Computed values

| formula | system | method | remark | ¹⁷O C_Q [MHz] |
|---|---|---|---|---|
| low-density a-InGaZnO$_{4}$ model with ρ = 5.24 g·cm⁻³ | O atom (bonded to 1 In and 2 Ga at 1.86 to 2.12 Å), sample 8, generated by quenching, no defect introduced | HSE06 on r²SCAN geometries | such values missed their lab check; a learned potential made the glass | 5.54 |